First-principles data

With PET-OMat-S (machine-learned potential), we obtain for Rh2VAl [#225] a single-crystal elastic constant C11 of 180.7 GPa, a single-crystal elastic constant C12 of 210.8 GPa and a single-crystal elastic constant C44 of 91.89 GPa.

Calculations on Na2InBiI6 [#146] (-0.5% (0001) biaxial strain) with DFT-HSE06 yield an ε_⊥ (normal to the (0001) plane) of 0.526 %.

Calculations on Sc2Ni2O7 [Fd-3m] with DFT-HSE06 (remark: doubtful: the k-points may have missed a band edge, or a crossing of bands) yield a calculated E_g of 1.84 eV.

With DFT (LDA), we obtain for TaSiC2 [P-4m2] (on the lattice of TiSiC2) a calculated E_g of 0.00 eV.

With DFT-PBEsol, we obtain for Ba2IrScO6 [I4/mmm] a magnetic moment of 0.00 μB per atom.

Calculations on In4BP3As2 [#44] with DFT-HSE06 yield a calculated E_g of 0.80 eV.

With vdW-DF3-opt1, we obtain for Y2ScInN4 [Fmmm] (remark: doubtful: it includes the strain energy of another functional's geometry) a total energy with respect to the Pmmm-ordered phase of -17.39 meV atom⁻¹.

Calculations on dolomite CaMgC2O6 with DD-r2SCANH yield a calculated E_g of 9.77 eV.